UCoH (Cmcm, No. 63); r2SCAN; formation energy: -0.05 eV/atom
Ag2TeSe2S (Cc, No. 9); HSEsol; magnetic moment: 0.00 μB/atom
SnBrF (Cmce, No. 64); r2SCAN+rVV10; magnetic moment: 0.00 μB/atom
CsRuO4 (I41/a, No. 88); PBE; largest atomic moment: 0.36 μB; magnetisation: 0.09 T; size of the spin polarisation at Fermi level: 100 %; lead of parallel spins over the best other order: 5 meV per magnetic atom
MoS3 (Im-3); PBE; magnetic moment: 0.00 μB/atom
Ag2CuNbSe4 (I222, No. 23); vdW-DF-cx; calculated band gap: 0.84 eV
Ag5Pb2O6 (P-31m, No. 162); r2SCAN; formation energy: -0.57 eV/atom
gamma-CuBr (F-43m, No. 216); r2SCAN+rVV10; density: 5.38 g/cm³; cohesive energy: 3.11 eV/atom [expt.: density 5.26 g/cm³ (γ, X-ray density), cohesive energy 2.9 eV per atom]
NbTeICl2 (P2/c, No. 13); HSE06; calculated band gap: 1.60 eV
ordered Rb0.5Na0.5O (Pmmn, No. 59); r2SCAN; density: 3.58 g/cm³; energy above competing phases: 17 meV/atom; cohesive energy: 3.02 eV/atom
CsBaPS4 (Pnma, No. 62); HSEsol; volume: 28.1 Å³/atom
YAgTe2 (R-3m, No. 166); r2SCAN+rVV10; magnetic moment: 0.00 μB/atom
ordered W0.5Mo1.5B (Fmm2, No. 42); r2SCAN; bulk modulus: 314 GPa
KPtSi3 (I4mm, No. 107); r2SCAN; volume: 18.6 Å³/atom
TlBiF4 (I41/amd, No. 141); optB86b-vdW; formation energy: -2.26 eV/atom
Li2LaMg (Fm-3m); r2SCAN; volume: 25.3 Å³/atom
NaOH (P21/c, No. 14); r2SCAN; density: 2.27 g/cm³; energy above competing phases: -137 meV/atom; cohesive energy: 3.53 eV/atom [expt.: NaOH (Cmcm): density 2.03 g/cm³, cohesive energy 999.75 kJ/mol (enthalpy of atomisation at 298.15 K)]
HoAlO3 perovskite; HSE06; formation energy: -3.49 eV/atom
Mn3PbBi2 (P63/mmc, No. 194); r2SCAN; calculated band gap: 0.00 eV
Fr4Sb2S5 (C2, No. 5); r2SCAN+rVV10; density: 4.89 g/cm³; energy above competing phases: 15 meV/atom
K2UTcO6 (P4/mbm); r2SCAN; magnetic moment: 0.03 μB/atom
Tl4SnTe3 (I4/mcm, No. 140); r2SCAN; magnetic moment: 0.00 μB/atom
InVCl3 (R-3); r2SCAN+U+rVV10; volume: 26.8 Å³/atom
TlInBr2 (R-3m, No. 166); HSE06; calculated band gap: 2.08 eV